Calculated properties

crystal; symmetry; theory; result; measured
zinc-blende gallium antimonide; -; GW (G0W0@PBE); calculated min. direct gap 1.074 eV; band gap = 0.7 eV (cubic, 300 K)
AlB2As3; Fmm2; rev-vdW-DF2; "density 3.518 g/cm^3; mean nearest-neighbour distance 2.021 Å; a-axis length 3.574 Å; lattice constant b 7.568 Å; lattice parameter c 19.08 Å; average first-shell bond length around the As site 1.995 Å"; -